Calculated properties

| Formula | Space group | Functional | Remark | top zone-centre optical mode [cm-1] |
|---|---|---|---|---|
| orthorhombic La₃AsO₆ | #36 | r²SCAN | has imaginary modes; without LO-TO splitting | 684 |